According to AM05, Hf5Sn3B4N4 (Cm) (remark: doubtful: it includes the strain energy of another functional's geometry) has an energy of mixing from Hf2BN and Sn2BN in the Cmcm structure of -14.52 meV/atom.